According to dielectric-dependent range-separated hybrid r²SCAN, Co_W+V_S defect complex in free-standing 2H-WS2 single layer (remark: such values missed their lab check) has a (-/2-) CTL above the VBM of 3.10 eV, a (-/2-) CTL below the CBM of -0.17 eV and a defect level ε(-1/-2) with respect to the vacuum level of -3.33 eV.
According to r²SCAN+rVV10, wurtzite GaN with In on 41.7% of the cation sites (stress-free, one quasi-random Ga28In20N48 cell) has a volume per cation site of 25.83 Å³, a c/a ratio of 1.623 and a ⟨u⟩ of 0.3775.
According to CCSD(T)//ωB97X-D3(BJ), gaseous Al(OH)3 (name: trihydroxoaluminium) (remark: not checked against measurements) has a vertical IP of 12.18 eV and an adiabatic ionization potential of 11.18 eV.
According to HSE06 hybrid DFT, a substitutional B impurity at the Si site neighboring a substitutional N impurity at the O site in α-quartz silicon(IV) oxide (charge 0, spin 1, about C1 symmetry, nucleus: B with 3 O at 1.42 to 1.43 Å and 1 N at 1.63 Å, part of the defect, 1.63 Å from the atom with the most spin) (remark: the ground state is unsure; HSE06, which gave the structure, may spread the hole too far; in a test radical the isotropic part was over 25% off the all-electron value) has a principal ¹¹B hyperfine coupling constant of smallest magnitude of -6.61 MHz, an intermediate-magnitude principal value of the ¹¹B hyperfine tensor of -14.3 MHz, a largest-magnitude principal value of the ¹¹B hyperfine tensor of -14.6 MHz and a part of the ¹¹B hyperfine constant a_iso due to core-electron spin polarization of 1.43 MHz.
According to scalar-relativistic r²SCAN, the isolated neutral H–Sb diatomic system (lowest-energy state found, separate α and β spatial orbitals) has an expectation value of the total spin-squared operator S² at r = 0.05 Å of 2.01, an expectation value of the total spin-squared operator S² at r = 0.07 Å of 2.01, an expectation value of the total spin-squared operator S² at r = 0.1 Å of 2.01, an expectation value of the total spin-squared operator S² at r = 0.125 Å of 2.01, an expectation value of the total spin-squared operator S² at r = 0.15 Å of 2.01 and an expectation value of the total spin-squared operator S² at r = 0.2 Å of 2.01.
At the r2SCAN meta-GGA level, vanadium disilicide (P6_222, No. 180) shows an a of 4.532 angstrom and a unit cell dimension c of 6.327 angstrom. When it is measured, a = 4.56, c = 6.36 Å (C40).
At the r²SCAN+rVV10 level, a free-standing HfO2 slab (parent phase: polar orthorhombic Pca21, orientation: (100), cation layers: 6) (polar axis along c, 2 HF adsorbed on each surface per 25 Å² cell) (remark: not checked against measurements) shows a film-center polar displacement along the bulk polar direction divided by the bulk polar displacement of 100 %, a magnitude of the in-plane cation off-centering relative to the anions at the slab center of 0.286 angstrom and a magnitude of the out-of-plane cation–anion polar displacement at the film center of 0.000 angstrom.
At the HSE06 hybrid DFT level, oxygen vacancy (V_O) in a-In2O3 (average over samples) (remark: a learned potential made the glass; not checked against measurements; the RPA puts such levels lower in energy; some of its traps are shallow in r2SCAN, and may ionise in a larger cell) shows an energy separation EC − ET for the +2/0 transition between the lowest-energy sites of the two charge states of -0.62 eV.
According to LAK on r²SCAN geometries, an In atom (bonded to 5 O at 2.07 to 2.16 Å) in InGaZnO4 (amorphous, quench rate = 3 K/ps) (no defects, quench #2) (remark: such values missed their lab check, which had only other elements; a learned potential made the glass) has a ¹¹⁵In C_Q of 146 MHz.
At the r²SCAN with HSE06 band edges level, a substitutional Ta impurity at the Y site in yttrium aluminum garnet (Y3Al5O12) shows a ZPL (h⁺ capture at q = +1) of 3.56 eV, a structural relaxation energy after a defect of charge +1 captures a hole of 0.90 eV, an avg. phonon energy (h⁺ capture at q = +1) of 78 meV, a lower bound on the electron–phonon coupling strength (Huang–Rhys S) for hole capture at defect charge +1 of 11.6, a classical NMP hole-capture barrier (initial charge state +1) of 1.96 eV and an emission FWHM at 300 K for hole capture in charge state +1 of 0.66 eV.
At the harmonic transition-state theory on rev-vdW-DF2 level, the reaction CH2* → CH* + H* on Ir(111) precovered with 7.8 CH per nm² (1.03 nm² cell) (remark: this method missed its lab check on clean surfaces' barriers) shows a log10(k1/s⁻¹), forward step, T = 200 °C of 11.2, a log10(k1/s⁻¹), forward step, T = 300 °C of 11.5, a log10(k1/s⁻¹), forward step, T = 400 °C of 11.8 and a log10 of the reverse rate coefficient in s⁻¹ per surface site at 300 °C, for unit coverages of the reacting species of 8.5.
According to DFT-LDA, anatase TiO2 ((112) film at +0.5% biaxial strain, space group C2/c, the ideal anatase cell's axes a ≤ b) (remark: the same calculation in r2SCAN+rVV10 missed its lab check; r2SCAN+rVV10 missed a lab check of how strain shifts anatase's soft mode) has a soft-mode frequency ωs in the a direction of 238 cm⁻¹, a polar soft-mode frequency ωSM along b of 238 cm⁻¹, a soft-mode frequency along the c axis of 344 cm⁻¹, a proportion of the ionic dielectric response along a arising from the soft phonon of 0.40, a soft-mode fraction of the ionic dielectric constant along b of 0.40 and a proportion of the ionic dielectric response along c arising from the soft phonon of 1.
According to ωB97M-V//r²SCAN+rVV10, the reaction O-H* + ZrCp(NMe2)3 → O-Zr(C5H5)(NMe2)2* + HNMe2 (first ligand exchange) on amorphous Ta2O5 with 4.7×10¹⁴ OH/cm² (A = 1.27 nm² per surface cell) (remark: r2SCAN+rVV10 missed its lab check on barriers; no saddle was found; one patch of a glass that a learned potential made; the barrier from the intact adsorbed state is unknown) has an energetic span of the reaction path, desorption included (largest rise from any state to a later one) of 1.07 eV.
According to r2SCAN meta-GGA, polar Pca2₁ ZrO2 containing Zn on 3.12% of cation sites together with compensating O-site vacancies on 1.56% of O sites (zero stress, one Zr31ZnO63 special quasirandom structure (SQS)) has an average clamped static dielectric constant of 25.8, a κ along the long axis a (static, fixed strain) of 21.5, a constant-strain static dielectric constant, b-axis component of 27.4 and a polar-axis (c) static dielectric constant, strain-clamped of 28.5.
According to B2GP-PLYP-D3(BJ)//ωB97X-D3(BJ), the gas-phase dissociative ionization e⁻ + AlCl2(NHMe) → AlCl2 + NHMe⁺ (rearranged) + 2 e⁻ (remark: not checked against measurements) has a reaction threshold energy from thermochemistry at 0 K of 10.21 eV.
At the r²SCAN+SOC level, LuOsB2 (Pnma, No. 62) (r2SCAN-relaxed structure, b < a < c) shows an areal ballistic conductance for transport normal to the (111) plane of 0.171 ×10¹⁵ S/m².